Crystal & Space group & Case & Functional & Remark & Result \\
\hline
CoCuSn$_{2}$ & P$\bar{6}$m2, #187 & neutral point defect $\mathrm{V_{Sn}}$ (next to 6 Co), cell size N$_{atoms}$ = 32 & r2SCAN & - & density of states within about 0.4 eV of the Fermi energy 0.683 states/eV per atom \\
Sr$_{2}$MgAg & Fm$\bar{3}$m, #225 & point defect $\mathrm{Pb_{Mg}}$, 1/8 substitution & PBEsol & - & energy of substitution -1.4 eV \\
magnesium aluminate & Cmcm, #63 & point defect $\mathrm{Se_{O}}$ (next to 2 Al and 2 Mg), 1/40 substitution & HSE06 & - & a-axis length 2.787 Å; b-axis lattice constant 9.227 Å; lattice parameter c 9.553 Å; average nearest-neighbor distance at the 4-coordinate dopant site 2.265 Å; relative change in mean atomic volume 3.363 % \\
ZnAl$_{4}$GeN$_{6}$ & Cm, #8 & neutral point defect $\mathrm{V_{N}}$ (site 3 of 4), pure-element reservoirs, 36-atom supercell & HSE06 & doubtful: it includes the strain energy of another functional's geometry & energy of formation 4.1 eV \\
La2Ni4P3 & I-4m2 & - & r2SCAN & - & density of states within about 0.4 eV of the Fermi energy 0.359 states/eV per atom \\
(100) Y$_{2}$Pd$_{2}$Al surface & P4/mbm, #127 & 11.1 Å thick & r²SCAN+SOC & doubtful: it includes the strain energy of another functional's geometry & E$_{surf}$ 1.4 J/m^2 \\
(110) Ti$_{3}$Cu surface & P4/mmm, #123 & 8.1 Å thick & SOGGA & - & computed energy band gap 0.0 eV \\
CaYTeSe & R3m, #160 & - & PET-OMAD-S (machine-learned potential) & - & K$_{0}$ 55 GPa \\
SiO2 & I-42d & Fe substituting for Si, 25% Fe & r2SCAN & doubtful: the cells may differ in a second way, such as a distortion that only some of them made, so their differences needn't come from the stated change & a-axis length 4.950 Å; lattice parameter c 7.709 Å; average nearest-neighbor distance at the 4-coordinate dopant site 1.774 Å; relative change in mean atomic volume 5.559 % \\
Cu2ZnSiSe4 & Pmn21 & Nb substituting for Si, 1 in 4 & PET-OMat-S (machine-learned potential) & - & energy of substitution 0.1 eV \\
InGaAsSb & Pmm2, #25 & neutral point defect $\mathrm{As_{i}}$, pure-element reservoirs, 24-atom supercell & PET-OMat-S (machine-learned potential) & - & energy of formation 2.1 eV \\
Zr$_{3}$Ti$_{2}$Sb$_{3}$ & P6$_{3}$/mcm, #193 & point defect $\mathrm{Nb_{Ti}}$, 1/8 substitution & r²SCAN+rVV10 & - & density of states within about 0.4 eV of the Fermi energy 0.822 states/eV per atom \\
La4NS3Cl3 & P63mc & - & LDA & - & computed max. energy gap near E$_{F}$ 2.921 eV; computed gap between the highest occupied and lowest unoccupied levels 2.921 eV \\
(010) Ba$_{6}$IrO$_{2}$ surface & C2/m, #12 & 8.7 Å thick & HSE06 & doubtful: it includes the strain energy of another functional's geometry & E$_{surf}$ 0.3 J/m^2 \\
(10$\bar{1}$0) Sc$_{3}$Pd$_{2}$Cu surface & P$\bar{3}$m1, #164 & 11.9 Å thick & HSE06 & - & electron work function 3.3 eV \\
LiScI4 & C2/m & sheet, 2 layers & r²SCAN+D3(BJ) & - & CBM depth below vacuum 4.5 eV \\